MoO2Cl2 on the diamond (100) (2×1) reconstructed surface with each dimer atom capped by one H, molecular adsorbate, areal density 0.99 nm⁻² by r2SCAN+rVV10 (remark: not checked against measurements) -> adsorption energy (negative if bound) -0.38 eV
Al(NMe2)3 adsorbed on Si0.5Ge0.5(100)-(2×1), with one H on each dimer atom, molecular adsorbate, areal density 0.82 nm⁻² by r2SCAN+rVV10 (remark: not checked against measurements; one random arrangement of the alloy; counts from the monomer, though the vapour can be largely dimers; at best metastable, as a reacted form is lower in r2SCAN+rVV10) -> adsorption energy (negative if bound) -0.65 eV
atomic N adsorbed on amorphous Al2O3 with 7.2 F per nm², areal density of adsorbates: 0.90 nm⁻² by r2SCAN+rVV10 (remark: not checked against measurements; one small patch, and a learned potential made the glass; the surface is metastable, as it has a lower form; a bond of the surface opens) -> adsorption energy (negative if bound) -1.87 eV, adsorption energy (against half a free N2 molecule) 2.93 eV
atomic F adsorbed on α-cristobalite SiO2(101) with 4.9 OCH3 per nm², areal density of adsorbates: 0.61 nm⁻² by r2SCAN+rVV10 (remark: not checked against measurements; distant slab atoms move, so it may depend on the cell's size; at best metastable, as a reacted form is lower in r2SCAN+rVV10) -> adsorption energy (negative if bound) -1.44 eV, adsorption energy (against half a free F2 molecule) -0.58 eV
AlF* on Mo(321) by r2SCAN+rVV10//rev-vdW-DF2 (remark: the same calculation in rev-vdW-DF2 missed its lab check) -> adsorption energy (negative if bound) -3.59 eV, formation energy (against Al(s), HF(g) and H2(g)) -3.13 eV
(3-aminopropyl)triethoxysilane adsorbed on hydroxylated monoclinic ZrO2(-111), with 4.5 bridging OH per nm², molecular adsorbate, areal density 0.75 nm⁻² by rev-vdW-DF2//r2SCAN+rVV10 (remark: not checked against measurements; a bond of the surface opens) -> adsorption energy (negative if bound) -1.93 eV
SiH3 on an a-HfO2 surface with an OH density of 6.7 nm⁻², molecular adsorbate, areal density 0.84 nm⁻² by RPBE-D3//r2SCAN+rVV10 (remark: not checked against measurements; one small patch, and a learned potential made the glass) -> adsorption energy (negative if bound) -0.67 eV
H2S adsorbed on hydroxylated wurtzite ZnO(10-10), with 3.0 terminal OH, 3.0 bridging OH and 3.0 H2O per nm², coverage 0.75 per nm², intact by HSE06-D3//r2SCAN+rVV10 (remark: not checked against measurements; at best metastable, as a reacted form is lower in r2SCAN+rVV10) -> adsorption energy (negative if bound) -0.39 eV
H2O adsorbate on Si(111) with a complete Si–H termination layer, molecular adsorbate, areal density 0.87 nm⁻² by RPA@PBEsol//r2SCAN+rVV10 (remark: not checked against measurements) -> adsorption energy (negative if bound) -0.05 eV
BMe3 adsorbed on bare Rh(111), molecular adsorbate, areal density 1.01 nm⁻² by r2SCAN+rVV10 (remark: this method missed its lab check) -> adsorption energy (negative if bound) -1.04 eV
HfCl4 on AlN(10-10) where each outermost Al holds one OH and each outermost N holds one H, molecular adsorbate, areal density 1.08 nm⁻² by rev-vdW-DF2//r2SCAN+rVV10 (remark: not checked against measurements; the surface is metastable, as it has a lower form) -> adsorption energy (negative if bound) -2.06 eV
WF6 on H-covered Ru(0001) (θ_H = 1 ML, fcc hollows), molecular adsorbate, areal density 0.99 nm⁻² by vdW-DF2 (remark: not checked against measurements) -> adsorption energy (negative if bound) -0.35 eV